Crystal, Case, Method, d_min(Cu-Ru) [Å], net Bader charge of the Cu solute atom [e], "Δδ_n (normal expansion, relative to clean GB) [Å]"
Cu solute at the (11-21)[1-100] STGB in hcp Ru, "substituted for Ru, areal solute concentration 2.39 atoms/nm²", DFT (r2SCAN), 2.52, 0.07, -0.03